Calculated properties

Within scalar-relativistic r2SCAN, an isolated pair of neutral C and Cl atoms (lowest electronic state found) is found to have an energy of the next electron configuration found above the lowest (0.2 Å apart) of 0.21 eV, an energy of the next electron configuration found above the lowest (0.25 Å apart) of 0.96 eV, an energy of the next electron configuration found above the lowest (0.6 Å apart) of 0.61 eV and an energy of the next electron configuration found above the lowest (0.7 Å apart) of 0.65 eV. A Zn atom (bonded to 4 O; 3.36 Å from the defect) at an O vacancy (charge 0; the missing O was bonded to 1 Ga and 2 Zn; nearest metals Ga at 1.6 Å, Zn at 1.6 Å, Zn at 1.7 Å, Zn at 3.2 Å and Ga at 3.3 Å) in amorphous gallium-zinc oxide (1:5 Ga:Zn) was studied in r²SCAN (remark: not checked against measurements; a learned potential made the glass; with the core hole its sign may differ), where its initial-state Zn 1s binding-energy shift (relative to its element's mean in the defect-free film) equals 0.29 eV and its initial-state Zn 1s binding-energy shift (relative to the same atom without the defect) equals -0.07 eV. Within PBEsol, N at the Σ3 (111)[1-10] symmetric tilt grain boundary of bcc Mo (one solute per 0.69 nm² of boundary area) (remark: only its sign in r2SCAN was checked against measurements) is found to have a Rice-Wang change in the work of separation per solute atom (negative if embrittling) (solute at its most stable site on either fracture surface) of 0.25 eV. Within PBE0-D3(BJ)//ωB97X-D3(BJ), the gas-phase dissociative electron attachment e⁻ + MoCp(NO) → MoCp⁻ + NO (remark: not checked against measurements; a ground state's spin is unsure) is found to have a thermochemical threshold energy at 0 K of 2.53 eV.